ZnGa₂O₄(110)/CaZrO₃(001) interface by r2SCAN+rVV10 with HSE06 band edges → VBO (ZnGa₂O₄ relative to CaZrO₃) -0.11 eV, CBO (ZnGa₂O₄ relative to CaZrO₃) -1.32 eV
I-42d CuInTe2(110) on F-43m SiC(110) by r2SCAN+rVV10 with HSE06 band edges → VBO (CuInTe₂ relative to SiC) 1.01 eV, CBO (CuInTe₂ relative to SiC) -0.38 eV
WSe₂(0001)/Ba₃As₂O₈(0001) interface by r2SCAN+rVV10 with HSE06 band edges → VBO (WSe₂ relative to Ba₃As₂O₈) 0.92 eV, CBO (WSe₂ relative to Ba₃As₂O₈) -3.94 eV
Ba₃P₂O₈(0001)/Bi₂Te₂S(0001) interface by r2SCAN+rVV10 with HSE06 band edges → VBO (Ba₃P₂O₈ relative to Bi₂Te₂S) -0.30 eV
AgInSe₂(110)/cubic CuI(110) interface by r2SCAN+rVV10 with dielectric-dependent hybrid r2SCAN band edges (remark: not checked against measurements) → VBO (AgInSe₂ relative to CuI) -0.24 eV, CBO (AgInSe₂ relative to CuI) -2.14 eV
P-4m2 CdZnTe2(100) [zincblende (110)] on P-4m2 InGaSb2(112) [zincblende (110)], fit 3 by r2SCAN+rVV10 with HSE06 band edges (remark: not checked against measurements) → VBO (CdZnTe₂ relative to InGaSb₂) -0.76 eV, CBO (CdZnTe₂ relative to InGaSb₂) 0.65 eV
cubic GaN(110)/Sr₂Nb₂O₇(010) interface by r2SCAN+rVV10 with HSE06 band edges → VBO (GaN relative to Sr₂Nb₂O₇) 1.46 eV, CBO (GaN relative to Sr₂Nb₂O₇) 0.41 eV
NaRhO₂(10-14)/ZrCoBi(100) interface by r2SCAN+rVV10 with HSE06 band edges → VBO (NaRhO₂ relative to ZrCoBi) -0.43 eV, CBO (NaRhO₂ relative to ZrCoBi) 1.52 eV
ScAl₃C₃(0001)/ScAl₃N₄(010) [wurtzite (11-20)] interface by r2SCAN+rVV10 with HSE06 band edges → VBO (ScAl₃C₃ relative to ScAl₃N₄) 2.76 eV, CBO (ScAl₃C₃ relative to ScAl₃N₄) -1.55 eV
P42/nmc ZrO2(100) on F-43m InAs(110) by r2SCAN+rVV10 with HSE06 band edges → VBO (ZrO₂ relative to InAs) -3.29 eV, CBO (ZrO₂ relative to InAs) 2.11 eV
AlAs(100)/BeTe(100) interface, coincidence cell 2 by r2SCAN+rVV10 with HSE06 band edges → VBO (AlAs relative to BeTe) -0.63 eV
YOF(0001)/ZrS₃(001) interface by r2SCAN+rVV10 with HSE06 band edges → VBO (YOF relative to ZrS₃) -0.98 eV, CBO (YOF relative to ZrS₃) 3.72 eV
RuGa₂(111)/Bi₂Al₄O₉(010) interface by r2SCAN+rVV10 with HSE06 band edges → VBO (RuGa₂ relative to Bi₂Al₄O₉) 2.86 eV, CBO (RuGa₂ relative to Bi₂Al₄O₉) -0.41 eV
NaTmS₂(10-14)/CuBS₂(110) interface by r2SCAN+rVV10 with HSE06 band edges (remark: 4f levels left out) → VBO (NaTmS₂ relative to CuBS₂) -0.01 eV, CBO (NaTmS₂ relative to CuBS₂) 0.42 eV
ferroelectric orthorhombic HfO₂(100)/hexagonal CdS(11-20) interface by r2SCAN+rVV10 with HSE06 band edges → VBO (HfO₂ relative to CdS) -1.76 eV, CBO (HfO₂ relative to CdS) 2.09 eV
ZnGeP₂(110)/CuAlS₂(110) interface by r2SCAN+rVV10 with HSE06 band edges (remark: not checked against measurements) → VBO (ZnGeP₂ relative to CuAlS₂) 0.76 eV, CBO (ZnGeP₂ relative to CuAlS₂) -0.50 eV
NaHoS₂(10-14)/PtP₂(100) interface by r2SCAN+rVV10 with HSE06 band edges (remark: 4f levels left out) → VBO (NaHoS₂ relative to PtP₂) -1.83 eV, CBO (NaHoS₂ relative to PtP₂) -0.48 eV
AlAs(110)/InP(110) interface by HSE → VBO (AlAs relative to InP) -0.18 eV
KCl(100)/tetragonal PbTiO₃(100) interface by r2SCAN+rVV10 with HSE06 band edges → VBO (KCl relative to PbTiO₃) -1.53 eV, CBO (KCl relative to PbTiO₃) 2.21 eV
AlNbO₄(001)/MoO₃(100) interface by r2SCAN+rVV10 with HSE06 band edges → VBO (AlNbO₄ relative to MoO₃) 1.37 eV, CBO (AlNbO₄ relative to MoO₃) 3.28 eV
I-42d SiO2(101) on R-3m YOF(0001) by r2SCAN+rVV10 with HSE06 band edges → VBO (SiO₂ relative to YOF) -1.02 eV, CBO (SiO₂ relative to YOF) 0.15 eV
Te(10-10)/Cs₂PbCl₆(100) interface by r2SCAN+rVV10 with HSE06 band edges → VBO (Te relative to Cs₂PbCl₆) 2.11 eV, CBO (Te relative to Cs₂PbCl₆) 0.10 eV
InGaSb₂(001) [zincblende (100)]/HgCdTe₂(001) [zincblende (100)] interface, coincidence cell 2 by r2SCAN+rVV10 with dielectric-dependent hybrid r2SCAN band edges (remark: not checked against measurements) → VBO (InGaSb₂ relative to HgCdTe₂) 0.38 eV, CBO (InGaSb₂ relative to HgCdTe₂) -0.06 eV
HfGeO₄(001)/Ge(111) interface by r2SCAN+rVV10 with HSE06 band edges → VBO (HfGeO₄ relative to Ge) -4.15 eV, CBO (HfGeO₄ relative to Ge) 1.42 eV